DFT results

Mg4N6NbTa in Cm, No. 8, (100) plane strained biaxially by +1.6% by DFT (r2SCAN) → strain-induced change in total energy 3.882 meV per atom, direction-averaged in-plane stress σip (positive for tension) 2.955 GPa